surface step Al(CH$_3$)$_3$(ads) → Al(CH$_3$)$_2$(ads) + CH$_3$(ads) on Al/Co-terminated CoAl(110) with a preadsorbed CH$_3$ coverage of 6.6 nm⁻², slab area 0.91 × 10⁻¹⁴ cm² per cell / RPBE//rev-vdW-DF2 (remark: the layer rearranges into a higher form than its reference, and a lower one may exist; an adsorbed state may be short-lived; only an estimate, as no saddle converged; DFT didn't follow the whole path) / reverse barrier referenced to the products adsorbed separately: 1.89 eV
the gas-phase protolysis InCl2F + HF → InClF2 + HCl / collision-limit rate theory on PBE0-D3(BJ)//ωB97X-D3(BJ) (remark: the same calculation in ωB97M-V missed its lab check on rates; no saddle was found, and the real rate may be far lower) / common logarithm of an upper bound on the second-order rate coefficient in cm³ molecule⁻¹ s⁻¹ at 100 °C in the infinite-pressure limit: -17.7 / common logarithm of an upper bound on the second-order rate coefficient in cm³ molecule⁻¹ s⁻¹ at 200 °C in the infinite-pressure limit: -15.9 / common logarithm of an upper bound on the second-order rate coefficient in cm³ molecule⁻¹ s⁻¹ at 300 °C in the infinite-pressure limit: -14.6 / common logarithm of an upper bound on the second-order rate coefficient in cm³ molecule⁻¹ s⁻¹ at 400 °C in the infinite-pressure limit: -13.8